{"compound": "Cd(XeF2)(BF4)2", "space_group": "P21/c, no. 14", "method": "r2SCAN+rVV10", "calculated least direct gap [eV]": 3.65, "calculated band gap with spin-orbit coupling [eV]": 3.53}
{"compound": "Sr3Pd4Sn4", "space_group": "Immm, no. 71", "method": "r²SCAN", "electrons per atom (filled shells, Pd 4d)": 9.5, "band centre from the Fermi level (filled shells, Pd 4d) [eV]": -3.01, "electrons per atom (filled shells, Sn 5s)": 1.5, "band centre from the Fermi level (filled shells, Sn 5s) [eV]": -7.45, "electrons per atom (filled shells, Sn 5p)": 3.1, "band centre from the Fermi level (filled shells, Sn 5p) [eV]": -2.33}
{"compound": "K4OBr2", "space_group": "I4/mmm", "method": "r2SCAN+rVV10", "nearest neighbours (K–O) [Å]": 2.54, "nearest neighbours (K–Br) [Å]": 3.29}
{"compound": "Ba4Bi3NiO12", "space_group": "Im-3m, no. 229", "method": "r2SCAN+U", "electrons per atom (filled shells, Ni 3d)": 8.1, "band centre from the Fermi level (filled shells, Ni 3d) [eV]": -4.07, "electrons per atom (filled shells, O 2p)": 5.1, "band centre from the Fermi level (filled shells, O 2p) [eV]": -3.18}